C₆H₁₂O₆Re₂S₂ (P1̄, no. 2) by vdW-DF-cx => calculated direct gap E_g,dir 2.111 eV
Sn₃As₄ (P4̄3m, no. 215), under 3 GPa pressure by MS2 => reciprocal of the direction-averaged inverse hole effective mass 0.328 m0
Pd₇Pb (Fm3̄m, no. 225), under 6 GPa pressure by BEEF-vdW => average DOS within approximately ±0.2 eV of the Fermi level 1.286 states/eV per atom
InAlWO6 (P-31c), +1.2% biaxial strain in the (11-20) plane by PBEsol => CBM effective mass 0.90 m0